Calculated properties

N2H4* + O* → NH2NH* + OH* on Ru(0001) predosed to 9.8 O per nm², surface cell area 1.02 nm² by harmonic transition-state theory on RPBE//rev-vdW-DF2 (remark: the layer rearranges into a higher form than its reference, and a lower one may exist) -> log10 of the forward rate constant in s⁻¹ at 200 °C, per site at unit coverages 4.0, log10 of the forward rate constant in s⁻¹ at 300 °C, per site at unit coverages 5.5, log10 of the forward rate constant in s⁻¹ at 400 °C, per site at unit coverages 6.6, 300 °C reverse rate constant per site at unit coverages, log10(k/s⁻¹) 4.5
reaction Zr(N(CH3)2)4* → Zr(N(CH3)2)3* + N(CH3)2* on Si-terminated ZrSi2(021) (axes c < a < b) by harmonic transition-state theory on r2SCAN+rVV10//rev-vdW-DF2 (remark: the same calculation in rev-vdW-DF2 missed its lab check on barriers) -> decadic logarithm of the forward rate coefficient in s⁻¹ at 200 °C 9.5, decadic logarithm of the forward rate coefficient in s⁻¹ at 300 °C 10.2, decadic logarithm of the forward rate coefficient in s⁻¹ at 400 °C 10.6, 300 °C reverse rate constant per site at unit coverages, log10(k/s⁻¹) 0.9, reactive sticking coefficient at 300 °C (log10) 0.0
breaking of the H–I bond of surface-bound HI, giving H* and I*, on Rh(111) predosed to 6.0 I per nm², surface cell area 1.01 nm² by harmonic transition-state theory on RPBE//rev-vdW-DF2 (remark: the saddle is mainly another motion than the bond's breaking; the reactant is unbound in this method, so this means little) -> decadic logarithm of the forward rate coefficient in s⁻¹ at 200 °C 11.0, decadic logarithm of the forward rate coefficient in s⁻¹ at 300 °C 11.4, decadic logarithm of the forward rate coefficient in s⁻¹ at 400 °C 11.7
elementary step CCHOH* + * → CCHO* + H* on Ir(111) by harmonic transition-state theory on optB88-vdW//rev-vdW-DF2 (remark: the same calculation in rev-vdW-DF2 missed its lab check on barriers) -> decadic logarithm of the forward rate coefficient in s⁻¹ at 200 °C 8.8, decadic logarithm of the forward rate coefficient in s⁻¹ at 300 °C 9.6, decadic logarithm of the forward rate coefficient in s⁻¹ at 400 °C 10.1, 300 °C reverse rate constant per site at unit coverages, log10(k/s⁻¹) 9.2